Computed values

With r²SCAN ΔSCF on r²SCAN+rVV10 geometries, we obtain for a C atom (in C4H12NOSi; bonded to 3 H and C; one of 2 alike) of the adsorbed product of the step O-SiH2(NEt2)* + N2O → O-SiH(NEt2)(OH)* + N2 (earlier: SiH2(NEt2)2 binds at O-H and loses NEt2 as HNEt2) on low-cristobalite SiO$_2$ (101) facet terminated by single silanols at 4.9/nm² (areal coverage of 0.61 per square nanometer) (remark: its lab check passed, but had no case like this; the product may have lower forms) a C 1s binding energy (referenced to the vacuum level of the adsorbate-free surface, calibrated to one measured line) of 290.24 eV.